DFT results

compound; symmetry; measured; method; formation energy [eV/atom]
monoclinic KEuPSe4; P21/m, no. 11; -; BEEF-vdW; -1.01
wurtzite cuprous hydride; -; formation enthalpy 5.1 kcal/mol (298 K); BEEF-vdW; 0.22
L12 TiRh3; -; -; vdW-DF2; -0.61
rock-salt RbBr; Fm-3m; formation enthalpy -389 kJ/mol (298 K); optB88-vdW; -1.86